Calculations on a neutral In-on-Al antisite in In2AlPAs2 (P-3m1) (24-atom cell) with HSE06 yield a density of states within about 0.4 eV of the Fermi level of 0.366 states/eV per atom.